Simulation summary

- indium gallium oxide (amorphous, 3 In per 1 Ga), O atom (bonded to 4 In at 2.06 to 2.54 Å), defect-free, melt-quenched sample 3: r2SCAN with semicore states (remark: such values missed their lab check; a learned potential made the glass) ¹⁷O quadrupolar coupling constant C_Q 1.88 MHz
- a shorted capacitor of polar (Pca21) Hf0.5Zr0.5O2 (111) between Ru(0001) electrodes, 6 cation planes thick, ordered alloy, hcp Ru strained to fit the film, abrupt single-domain model, polarization counted from cubic fluorite, with Y in place of all the outermost cations and 1/2 O removed for each outermost cation at its top interface, polarized toward the top interface, planes counted from the interface that the polarization points away from: r2SCAN+rVV10 (remark: not checked against measurements) DOS at the Fermi level in cation layer 1 0.088 per eV per cation, DOS at the Fermi level in cation layer 2 0.0052 per eV per cation, DOS at the Fermi level in cation layer 3 0.00025 per eV per cation, DOS at the Fermi level in cation layer 4 0.00017 per eV per cation, DOS at the Fermi level in cation layer 5 0.0029 per eV per cation, DOS at the Fermi level in cation layer 6 0.095 per eV per cation
- bare Al(111), surface Al atom (bonded to 6 Al, and to C of the adsorbate; 0.6 Å above the adsorbate-free surface's top heavy atom) beside reacted ZnEt2 (split into C2H5Zn (on Al) and C2H5 (on Al)), coverage 0.91 per nm²: r2SCAN on r2SCAN+rVV10 geometries (remark: other products may be lower) ground-state q_Bader(Al) 0.98 e, q_Bader(Al) with the core hole (hole charge included) -0.23 e
- a free-standing (001) film of 6 cation layers cut from θ (C2/m) Al2O3, indexed on a 11.8 × 2.9 × 5.6 Å cell, 2×1 cell, with 1 × (O added as a peroxide) on each face per 34 Å² cell: LDA on r2SCAN+rVV10 geometries (remark: not checked against measurements) E_surf (mean of both faces, relative to the crystal and free O2 at 0 K) 1.7 J/m^2, energy above the bulk α polymorph (corundum, R-3c) plus free O2 at 0 K 426.9 meV per cation, energy of the crystal that it was cut from relative to the bulk α (corundum, R-3c) phase 127.8 meV per cation, reaction energy per O added to the bare film as a peroxide from O2 (negative if favourable) -2.043 eV, magnitude of the vacuum-level step across the film 0.00 eV